{"compound": "wurtzite AlN with Sr on 12.5% of the cation sites and Zr on 12.5% of the cation sites", "system": "stress-free, one quasi-random Al36Sr6Zr6N48 cell", "method": "hybrid DFT (HSE06)", "remark": "this method missed its lab check", "computed band gap (counting any defect levels) [eV]": 2.34}
{"compound": "wurtzite ZnO containing 25 at.% cadmium relative to total cations", "system": "(0001)-oriented film at +3% biaxial strain, single Zn₃₆Cd₁₂O₄₈ special quasirandom structure", "method": "HSE06 on r²SCAN+rVV10 geometries", "remark": "this method missed its lab check", "computed band gap (counting any defect levels) [eV]": 2.04}
{"compound": "tetragonal (P42/nmc) phase of ZrO₂ doped with Fe on 18.8% of cation sites, with 4.69% of the O sites vacant for charge compensation", "system": "fully relaxed, single Zr₂₆Fe₆O₆₁ SQS", "method": "HSE06 on r²SCAN+rVV10 geometries", "remark": "not checked against measurements; the tetragonal cell is distorted, and is tetragonal only on average; an electronic state is unsure", "computed band gap (counting any defect levels) [eV]": 3.44}
{"compound": "5-layer stack of WSe2 in AbA CaC BcB CbC BaB stacking", "system": "stacking sequence read from the bottom up, capital letters denote anions", "method": "DFT (LDA)", "remark": "not checked against measurements", "computed band gap [eV]": 0.95}
{"compound": "O-deficient, Sr-doped monoclinic ZrO₂ (P21/c), 3.12% of cation sites holding Sr and 1.56% of O sites empty for charge neutrality", "system": "fully relaxed, single Zr₃₁SrO₆₃ SQS", "method": "HSE06 on r²SCAN+rVV10 geometries", "remark": "not checked against measurements", "computed band gap (counting any defect levels) [eV]": 5.19}
{"compound": "perovskite-type SrTiO₃ with 1 Mg on the Ti sublattice and 1 vacancy on the O sublattice per 4 formula units", "system": "lowest-energy ordering sampled, stress-free Pm structure", "method": "DFT (LDA)", "remark": "not checked against measurements", "computed band gap [eV]": 1.73}
{"compound": "rutile-structured TiO₂ with Ti-site co-substitution of 1 La and 1 V per 8-f.u. supercell", "system": "most stable arrangement identified, P1 cell fully relaxed at 0 GPa", "method": "DFT-PBEsol", "remark": "not checked against measurements; the rutile cell is partly reconstructed", "computed band gap [eV]": 2.21}
{"compound": "tetragonal Hf₀.₅Zr₀.₅O₂:Sc,Ta (P42/nmc, 3.12% Sc and 3.12% Ta relative to all cations)", "system": "fully relaxed, single Hf₁₅Zr₁₅ScTaO₆₄ SQS", "method": "hybrid DFT (HSE06)", "remark": "not checked against measurements", "computed band gap (counting any defect levels) [eV]": 5.63}
{"compound": "antipolar orthorhombic (Pbca) ZrO2 with Y on 6.25% of the cation sites and compensating vacancies on 1.56% of the O sites", "system": "clamped to the polar phase's (111) plane at -1% biaxial strain, in its own lowest orientation, one quasi-random Zr30Y2O63 cell", "method": "HSE06 on r²SCAN+rVV10 geometries", "remark": "not checked against measurements", "computed band gap (counting any defect levels) [eV]": 4.87}
{"compound": "polar orthorhombic (Pca21) Hf₀.₅Zr₀.₅O₂ with Sn on 18.8% of the cation sites", "system": "fully relaxed, one Hf₁₃Zr₁₃Sn₆O₆₄ SQS, uniform shift-across (SA) switching path through Pbcm, O passing through the cation planes", "method": "HSE06 on r²SCAN+rVV10 geometries", "computed band gap (at the transition state) [eV]": 4.90}
{"compound": "tetragonal (P42/nmc) ZrO2 with Ti on 12.5% of the cation sites", "system": "stress-free, one quasi-random Zr28Ti4O64 cell", "method": "hybrid DFT (HSE06)", "remark": "not checked against measurements; the tetragonal cell is distorted, and is tetragonal only on average", "computed band gap (counting any defect levels) [eV]": 4.98}
{"compound": "wurtzite AlN with O on 12.5% of the anion sites and compensating vacancies on 4.17% of the cation sites", "system": "stress-free, Al46N42O6 cell", "method": "r²SCAN+rVV10", "remark": "the same calculation in HSE06 missed its lab check", "computed band gap (counting any defect levels) [eV]": 3.74}
{"compound": "polar orthorhombic (Pca21) ZrO2 with Al on 6.25% of the cation sites and compensating vacancies on 1.56% of the O sites", "system": "(001) film at -3% biaxial strain, one quasi-random Zr30Al2O63 cell", "method": "DFT (r2SCAN)", "remark": "not checked against measurements", "computed band gap (counting any defect levels) [eV]": 4.09}
{"compound": "van der Waals bilayer of MoSSe in AbA BcB registry with the S sides of its two S-Mo-Se layers facing each other", "system": "stacking sequence read from the bottom up, capital letters denote anions", "method": "rev-vdW-DF2 with spin-orbit coupling", "remark": "not checked against measurements", "computed band gap [eV]": 0.89}
{"compound": "Ta,N-codoped t-ZrO₂ (P42/nmc) with 12.5% Ta on the cation sublattice and 6.25% N on the anion sublattice", "system": "fully relaxed, single Zr₂₈Ta₄O₆₀N₄ SQS", "method": "HSE06 on r²SCAN+rVV10 geometries", "remark": "not checked against measurements", "computed band gap (counting any defect levels) [eV]": 4.92}
{"compound": "B3-type Al₀.₇₅Sc₀.₂₅N with Lu at 12.5% cation-site occupancy", "system": "fully relaxed, single Al₃₀Sc₁₂Lu₆N₄₈ SQS", "method": "HSE06 on r²SCAN+rVV10 geometries", "remark": "this method missed its lab check", "computed band gap (counting any defect levels) [eV]": 3.85}